crystal; theory; minimum W(ads)-W(surf) bond distance [angstrom]; d_min(H–W), adsorbate H to surface W [angstrom]; d(W–H) in the adsorbate [angstrom]
WH2 on the (110) surface of tungsten; rev-vdW-DF2; 2.48; 1.89; 1.89